DFT results

chlorinated rutile TiO2(110), with 2.6 terminal Cl and 2.6 bridging Cl per nm², surface Ti atom (bonded to 5 O, and to F of the adsorbate; 2.2 Å below the adsorbate-free surface's top heavy atom) beside reacted F2 (split into 2 × F (on Ti)), coverage 0.87 per nm² by PBEsol ΔSCF on r2SCAN+rVV10 geometries (remark: its lab check passed, but had no case like this; its calibration, in a metal, may not carry over; other products may be lower; less sure, as electrons probably drifted into a level that the hole pulls down; less sure for a transition metal in a compound) → core-level Ti 2p3/2 binding energy (from the vacuum level of the adsorbate-free surface, calibrated to one measured line) 464.23 eV
bare, unpassivated (001) surface of the C54 polymorph of TiSi$_2$, surface Ti atom (bonded to 8 Si, and to O of the adsorbate; 0.1 Å above the adsorbate-free surface's top heavy atom; one of 2 alike) beside intact adsorbed Ti(OiPr)4, coverage 0.64 per nm² by PBEsol ΔSCF on r2SCAN+rVV10 geometries (remark: its lab check passed, but had no case like this; the thin slab distorts; the surface is metastable, as it has a lower form; its calibration, in a metal, may not carry over) → core-level Ti 2p3/2 binding energy (from the Fermi level, calibrated to one measured line) 454.19 eV